compound, space group, theory, formation energy [eV per atom], measured
orthorhombic Nb-Pt-Sn compound Nb3Pt4Sn4, "Pmm2, orthorhombic", r2SCAN, -0.53, -
ilmenite (TiFeO3), -, r2SCAN, -2.54, "formation enthalpy -1246.4 kJ/mol, or -2.5836 eV/atom (298 K)"
Sb3S4Cl, P21, r2SCAN+rVV10, -0.45, -
trigonal CdSbAsO6, "P312, trigonal", HSE06, -1.32, -
orthorhombic Li-Al compound Li2Al, "Cmcm, orthorhombic", r2SCAN+rVV10, -0.16, -
rhombohedral gold thallium lead antimonide (Au3TlPbSb2), "R-3m, rhombohedral", r2SCAN, -0.04, -
cubic beryllium zirconium fluoride (BeZrF6), "Fm-3m, cubic", r2SCAN, -3.71, -
hexagonal Y-Ni-Be compound YNi3Be2, "P6/mmm, hexagonal", r2SCAN+rVV10, -0.32, -
orthorhombic Ba3O2Te, "Immm, orthorhombic", r2SCAN, -2.56, -
tetragonal thorium titanium oxide (ThTiO4), "I41/amd, tetragonal", r2SCAN, -3.73, -
Ba3Al2Te6, C2/c, r2SCAN+rVV10, -1.42, -
tetragonal barium aluminum telluride (BaAl2Te4), "P4/nbm, tetragonal", r2SCAN+rVV10, -1.06, -
tetragonal Li-Pt-Be-Zn compound LiPt3BeZn, "P4mm, tetragonal", r2SCAN, -0.67, -
orthorhombic potassium aluminum bromide (KAlBr4), "Pnna, orthorhombic", r2SCAN, -1.59, -
tetragonal lithium palladium fluoride (Li4PdF2), "I4/mmm, tetragonal", r2SCAN, -1.88, -
cubic Hf3ScCN3, "Pm-3m, cubic", r2SCAN, -1.84, -